When Cr5Al (Cmmm) is calculated with DFT-PBEsol (remark: doubtful), the bulk modulus is 177 GPa. We ran MACE-MPA-0 (machine-learned potential) on BaCuO2 (P3_121) and found that its bulk modulus is 75 GPa. In experiments on BaCuO2 (Im-3m), the bulk modulus is 114 GPa. We ran DFT-PBEsol on Fe4CoGa2 (R-3m) and found that its bulk modulus is 168 GPa. We ran MACE-MPA-0 (machine-learned potential) on Y2ScN3 (Immm) and found that its bulk modulus is 171 GPa. We ran MACE-MPA-0 (machine-learned potential) on VMo4 (C2/m) and found that its bulk modulus is 296 GPa. We ran PET-OMAD-S (machine-learned potential) on Cs3La3Te5S (Cm) and found that its bulk modulus is 23 GPa. We ran PET-OMat-S (machine-learned potential) on Zr6Ga2P (P-62m) and found that its bulk modulus is 113 GPa. When Mg4ScZn5 (P4/mmm) is calculated with DFT-PBEsol, the bulk modulus is 60 GPa. We ran DFT-r2SCAN on Fe2Rh3Cu (P-3m1) and found that its bulk modulus is 215 GPa. We ran DFT-r2SCAN on SrAl2Ge2O8 (P-3) and found that its bulk modulus is 93 GPa. When FeCo2Pt5Ni2 (P2/m) is calculated with DFT-PBEsol, the bulk modulus is 248 GPa. When SrMg6Al2 (P4/mmm) is calculated with DFT-PBEsol, the bulk modulus is 40 GPa.